Calculated properties

[N12-SX] Ba3MgC4N8 (R-3m) (remark: doubtful: it includes the strain energy of another functional's geometry): E_mix (ref. MgCN2 and BaCN2, both R-3m) = 85.21 meV/atom
[WC] BaMg3C4N8 (R-3m, No. 166) (remark: doubtful: it includes the strain energy of another functional's geometry): E_mix (ref. MgCN2 and BaCN2, both R-3m) = 103.0 meV/atom
[DFT-r2SCAN] BaMgC2N4 (P2/m, No. 10) (remark: doubtful: the cell and its end members may not have kept one structure): E_mix (ref. MgCN2 and BaCN2, both R-3m) = 104.9 meV/atom